Simulation summary

Calculations on F hopping between interstitial positions in AlTi<sub>2</sub>N (P6<sub>3</sub>/mmc) (fast-diffusion direction, parallel to the (001) plane) with r2SCAN + harmonic transition-state theory (remark: not checked against measurements; one saddle of the network is mostly a move of host atoms, with an assumed prefactor) yield a log10 of the diffusivity in m²/s (100 °C) of -22.4, a log10 of the diffusivity in m²/s (400 °C) of -15.1, a log10 of the diffusivity in m²/s (800 °C) of -11.8, an activation energy of diffusion (Arrhenius slope at 400 °C) of 1.21 eV and a log10 of the diffusion prefactor D0 in m²/s (400 °C) of -6.1.
Calculations on H hopping between interstitial positions in TaSi<sub>2</sub> (P6<sub>2</sub>22) (without tunneling correction, fastest diffusion direction [001]) with r2SCAN+rVV10 + harmonic transition-state theory on rescaled r2SCAN geometries and vibrations (remark: not checked against measurements) yield a log10 of the diffusivity in m²/s (100 °C) of -12.6, a log10 of the diffusivity in m²/s (400 °C) of -9.6, a log10 of the diffusivity in m²/s (800 °C) of -8.1, an activation energy of diffusion (Arrhenius slope at 400 °C) of 0.53 eV and a log10 of the diffusion prefactor D0 in m²/s (400 °C) of -5.6.
Calculations on He hopping between interstitial positions in MoN (Pnma) (fastest direction: [010]) with RPBE + harmonic transition-state theory on rescaled r2SCAN geometries and vibrations (remark: not checked against measurements; most of the impurity would be trapped at vacancies, so a measured diffusivity would be lower) yield a log10 of the diffusivity in m²/s (100 °C) of -18.7, a log10 of the diffusivity in m²/s (400 °C) of -13.3, a log10 of the diffusivity in m²/s (800 °C) of -10.7, an activation energy of diffusion (Arrhenius slope at 400 °C) of 0.91 eV and a log10 of the diffusion prefactor D0 in m²/s (400 °C) of -6.4.
With PBEsol + harmonic transition-state theory on rescaled r2SCAN geometries and vibrations, we obtain for F hopping between interstitial positions in V<sub>2</sub>N (P-31m) (slowest direction, parallel to [001]) (remark: not checked against measurements; reaching this path from the most stable site may cost more) a log10 of the diffusivity in m²/s (100 °C) of -33.1, a log10 of the diffusivity in m²/s (400 °C) of -21.1, a log10 of the diffusivity in m²/s (800 °C) of -15.6, an activation energy of diffusion (Arrhenius slope at 400 °C) of 1.98 eV and a log10 of the diffusion prefactor D0 in m²/s (400 °C) of -6.3.
Calculations on He hopping between interstitial positions in TaN (P-62m) (fastest direction: [001]) with RPBE + harmonic transition-state theory on rescaled r2SCAN geometries and vibrations (remark: not checked against measurements; most of the impurity would be trapped at vacancies, so a measured diffusivity would be lower) yield a log10 of the diffusivity in m²/s (100 °C) of -8.6, a log10 of the diffusivity in m²/s (400 °C) of -7.8, a log10 of the diffusivity in m²/s (800 °C) of -7.4, an activation energy of diffusion (Arrhenius slope at 400 °C) of 0.12 eV and a log10 of the diffusion prefactor D0 in m²/s (400 °C) of -6.8.
With PBEsol + harmonic transition-state theory on rescaled r2SCAN geometries and vibrations, we obtain for a single F atom inserted into amorphous Ru<sub>37</sub>Ta<sub>37</sub>N<sub>26</sub> (avg. over cells, w/o tunneling) (remark: not checked against measurements; mostly host atoms move at a saddle, so the prefactor is poor; a most stable site has a host atom moved to another place, and a lower one may have been missed; for H in metallic glasses such barriers are mostly above the measured ones; a learned potential made the glass; may be off by several orders of magnitude) a log10 of the diffusivity in m²/s (25 °C) of -53.9, a log10 of the diffusivity in m²/s (100 °C) of -44.4 and a log10 of the diffusivity in m²/s (400 °C) of -27.6.
With RPBE + harmonic transition-state theory on rescaled r2SCAN geometries and vibrations, we obtain for Br hopping between interstitial positions in Cu (Fm-3m) (the diffusing bromine pushes a host copper atom off its site and takes its place along the way) (remark: not checked against measurements; the small cell strains the interstitial, raising its energy; the small cell strains the saddle, raising its energy; one saddle of the network is mostly a move of host atoms, with an assumed prefactor; one hop wasn't confirmed by a DFT saddle, so a barrier may be higher; most of the impurity would be trapped at vacancies, so a measured diffusivity would be lower) a log10 of the diffusivity in m²/s (100 °C) of -10.5, a log10 of the diffusivity in m²/s (400 °C) of -9.3, a log10 of the diffusivity in m²/s (800 °C) of -8.7, an activation energy of diffusion (Arrhenius slope at 400 °C) of 0.20 eV and a log10 of the diffusion prefactor D0 in m²/s (400 °C) of -7.8.
Calculations on N hopping between interstitial positions in AlTa<sub>2</sub>C (P6<sub>3</sub>/mmc) (fast-diffusion direction, parallel to the (001) plane) with PBEsol + harmonic transition-state theory on rescaled r2SCAN geometries and vibrations (remark: not checked against measurements; one saddle of the network is mostly a move of host atoms, with an assumed prefactor) yield a log10 of the diffusivity in m²/s (100 °C) of -41.1, a log10 of the diffusivity in m²/s (400 °C) of -25.4, a log10 of the diffusivity in m²/s (800 °C) of -18.1, an activation energy of diffusion (Arrhenius slope at 400 °C) of 2.61 eV and a log10 of the diffusion prefactor D0 in m²/s (400 °C) of -5.8.
With RPBE + harmonic transition-state theory on rescaled r2SCAN geometries and vibrations, we obtain for a single O atom inserted into amorphous TaC (avg. over cells, w/o tunneling) (remark: not checked against measurements; the glass itself settled at a site, which makes this unsure; a most stable site has a host atom moved to another place, and a lower one may have been missed; a site's energy may be too low, if the glass itself settled; for H in metallic glasses such barriers are mostly above the measured ones; a learned potential made the glass; may be off by several orders of magnitude) a log10 of the diffusivity in m²/s (25 °C) of -62.7, a log10 of the diffusivity in m²/s (100 °C) of -51.4 and a log10 of the diffusivity in m²/s (400 °C) of -31.5.
Calculations on a single O atom inserted into amorphous Ti<sub>42</sub>C<sub>17</sub>N<sub>41</sub> (avg. over cells, w/o tunneling) with RPBE + harmonic transition-state theory on rescaled r2SCAN geometries and vibrations (remark: not checked against measurements; a most stable site has a host atom moved to another place, and a lower one may have been missed; an unconverged hop may be higher; a cell of the glass isn't fully settled; the settled glass's own saddles weren't calculated, which makes the barrier unsure; for H in metallic glasses such barriers are mostly above the measured ones; a learned potential made the glass; may be off by several orders of magnitude) yield a log10 of the diffusivity in m²/s (25 °C) of -58.6, a log10 of the diffusivity in m²/s (100 °C) of -48.1 and a log10 of the diffusivity in m²/s (400 °C) of -29.7.
Calculations on B hopping between interstitial positions in W (Pm-3n) with PBEsol + harmonic transition-state theory on rescaled r2SCAN geometries and vibrations (remark: the same calculation in r2SCAN missed its lab check on diffusivities) yield a log10 of the diffusivity in m²/s (100 °C) of -15.4, a log10 of the diffusivity in m²/s (400 °C) of -11.5, a log10 of the diffusivity in m²/s (800 °C) of -9.7, an activation energy of diffusion (Arrhenius slope at 400 °C) of 0.65 eV and a log10 of the diffusion prefactor D0 in m²/s (400 °C) of -6.6.
Calculations on P migration by the interstitial mechanism in TiAlN2 (I41/amd) (at rest P takes a site of N and pushes that atom out, in the fastest direction, within the (001) plane) with PBEsol + harmonic transition-state theory on rescaled r2SCAN geometries and vibrations (remark: not checked against measurements; the small cell strains the interstitial, raising its energy; the small cell strains the saddle, raising its energy; one saddle of the network is mostly a move of host atoms, with an assumed prefactor; most of the impurity would be trapped at vacancies, so a measured diffusivity would be lower) yield a log10 of the diffusivity in m²/s (100 °C) of -31.3, a log10 of the diffusivity in m²/s (400 °C) of -20.4, a log10 of the diffusivity in m²/s (800 °C) of -15.4, an activation energy of diffusion (Arrhenius slope at 400 °C) of 1.81 eV and a log10 of the diffusion prefactor D0 in m²/s (400 °C) of -6.8.